| Crystal | Case | Method | Remark | Result |
|---|---|---|---|---|
| SiF(OCH<sub>3</sub>)<sub>3</sub> + CH<sub>3</sub>OH → Si(OCH<sub>3</sub>)<sub>4</sub> + HF (gas-phase protonolysis) | - | r2SCAN-D4//ωB97X-D3(BJ) | - | heat of reaction ΔH at 298 K 39.6 kJ mol⁻¹ |
| gas-phase silylation Co(EtCp)2 + SiH4 → Co(EtCp)(SiH3) + EtCpH | EtCpH: 1-ethylcyclopentadiene | r2SCAN-D4//ωB97X-D3(BJ) | not checked against measurements | heat of reaction ΔH at 298 K 180.8 kJ mol⁻¹ |
| the gas-phase protolysis Ga(OH)F2 + H2O → Ga(OH)2F + HF | - | CCSD(T)//ωB97X-D3(BJ) | - | heat of reaction ΔH at 298 K 16.3 kJ mol⁻¹ |
| the gas-phase ligand exchange Co(acac)2 + SiH2Cl2 → Co(acac)Cl + SiH2ClOC(CH3)(CHC(CH3)(O)) | acac: acetylacetonate | ωB97M-V//ωB97X-D3(BJ) | not checked against measurements | heat of reaction ΔH at 298 K 47.8 kJ mol⁻¹; ΔG<sub>r</sub> at 1 bar and 100 °C 38.4 kJ mol⁻¹; ΔG<sub>r</sub> at 1 bar and 200 °C 35.8 kJ mol⁻¹; ΔG<sub>r</sub> at 1 bar and 300 °C 33.3 kJ mol⁻¹; ΔG<sub>r</sub> at 1 bar and 400 °C 30.7 kJ mol⁻¹ |
| Hf(CH<sub>3</sub>O)<sub>4</sub> + CH<sub>3</sub>SH → Hf(CH<sub>3</sub>O)<sub>3</sub>(CH<sub>3</sub>S) + CH<sub>3</sub>OH (gas-phase protonolysis) | - | r2SCAN-D4//ωB97X-D3(BJ) | the same calculation in ωB97M-V missed its lab check on transition metals' reaction enthalpies | heat of reaction ΔH at 298 K 45.0 kJ mol⁻¹ |
| gas-phase oxidative addition Ru(cymene) + HF → RuH(cymene)F | cymene: p-cymene | r2SCAN-D4//ωB97X-D3(BJ) (ωB97X-V for some structures) | the same calculation in ωB97M-V missed its lab check on transition metals' reaction enthalpies | heat of reaction ΔH at 298 K -210.1 kJ mol⁻¹ |
| exchange reaction CuI(g) + SiH<sub>2</sub>Cl<sub>2</sub>(g) → CuH(g) + SiHCl<sub>2</sub>I(g) | - | CCSD(T)//ωB97X-D3(BJ) | not checked against measurements | heat of reaction ΔH at 298 K 87.5 kJ mol⁻¹ |
| vapor-phase conversion of Ga(C<sub>2</sub>H<sub>5</sub>)<sub>3</sub> and CH<sub>3</sub> into Ga(CH<sub>3</sub>CH)(C<sub>2</sub>H<sub>5</sub>)<sub>2</sub> and CH<sub>4</sub> by an abstraction mechanism | - | PBE0-D3(BJ)//ωB97X-D3(BJ) | - | heat of reaction ΔH at 298 K -48.6 kJ mol⁻¹ |